Computed values

| formula | system | method | remark | result |
|---|---|---|---|---|
| O in an interstitial site at the (10-12) twin boundary of WC-structured TaN | most stable site, one solute atom per 0.69 nm² | r2SCAN | - | nearest Ta neighbour distance from the O solute 1.97 Å; nearest N neighbour distance from the O solute 2.42 Å; net atomic charge of the O solute (Bader) -1.32 e; O solute Voronoi volume 11.2 Å^3 |
| O at the coincidence interface of Mo(110) with Ta-terminated WC-type TaN(0001) | most stable site, one solute atom per 1.05 nm², matched at 15:14 surface cells, rotated by 0.4°, TaN strained by 1.4% and -0.7% | r2SCAN | an idealized interface, with no sites tried inside the TaN | nearest Ta neighbour distance from the O solute 2.02 Å; nearest Mo neighbour distance from the O solute 2.14 Å; net atomic charge of the O solute (Bader) -1.36 e; O solute Voronoi volume 10.3 Å^3 |